Simulation summary

r²SCAN+rVV10 gives a 4-atom Ni cluster on bare TaC(100) (lowest flat-lying form) a shortest Ni-Ni bond length in the cluster of 2.44 Å, a d_min to surface C of 1.82 Å, a net Bader charge of the cluster of -0.42 e, a Hirshfeld-partitioned net spin moment on the supported cluster of 0.0 μ_B and a cluster–support adhesion energy, E_adh (gas-phase cluster fixed in the adsorbed geometry as reference, positive for binding) of 10.25 eV.